an O vacancy near the interface of Hf0.5Zr0.5O2/SiO2 on Si(001), 0.1 Å into the amorphous Hf0.5Zr0.5O2 from interface 2, the first interface of SiO2 with Hf0.5Zr0.5O2, total charge 0, reaction: the O vacancy + H2 → 2 H on its cations
functional: r2SCAN + harmonic transition-state theory
remark: one path at one site in one model; only H's modes are counted; no tunnelling; not checked against measurements
kf,H/kf,D at 125 °C: 2.1
kf,H/kf,D at 400 °C: 1.9
hydrogen/deuterium rate ratio of the back reaction at 125 °C: 1.7
hydrogen/deuterium rate ratio of the back reaction at 400 °C: 1.5

single Bi atom on unsupported 1H-phase MoS2 monolayer with a pore left by removing one Mo and its full shell of six S
functional: HSE06+rVV10 on r2SCAN+rVV10 geometries
remark: the same calculation in r2SCAN+rVV10 missed its lab check; the empty opening is metastable
depth of the deepest binding site below the free-atom energy (positive if bound): 6.62 eV
energy relative to an adatom on the pristine sheet at its deepest site: -6.26 eV